At the RPBE//r2SCAN+rVV10 level, the reaction F(g) → F(surface) on bare buckled-dimer Si(100), p(2×2) cell, following fluorine adsorption to 5.1 × 10¹⁴ cm⁻² (in-plane supercell area: 1.18 nm2) (remark: r2SCAN+rVV10 missed its lab check on metals) shows an average ΔE of reaction over the coverage range from zero to the present coverage of -5.36 eV.
According to r2SCAN, a Zn atom (bonded to 4 O at 1.91 to 2.03 Å) in InGaZnO$_{4}$ quenched into the amorphous state at 270 K ps⁻¹ (sample 2, generated by quenching, no defect introduced) (remark: such values missed their lab check; a learned potential made the glass) has a C_Q(⁶⁷Zn) of 16.5 MHz and an asymmetry parameter η of the electric field gradient tensor of 0.86.